[PBEsol+U] rhombohedral MnZrF6 (R-3): largest spin moment on one atom = 4.702 μB
[SOGGA] orthorhombic LaMnRuP2 (F222) (remark: doubtful: it includes the strain energy of another functional's geometry): energy of formation = -1.07 eV per atom
[DFT-r2SCAN] Bi2WO6 (Aea2), +2% biaxial strain in the (100) plane, other dimensions held: computed smallest direct gap = 2.781 eV
[DFT-r2SCAN] orthorhombic ordered Hf0.125Zr0.125Ti0.75N (Fmmm), strained +1.5% in shear between [100] and [010]: mean distance to the nearest neighbour = 2.126 Å, shortest distance from Zr to its first shell of neighbours = 2.189 Å, longest distance from Zr to its first shell of neighbours = 2.218 Å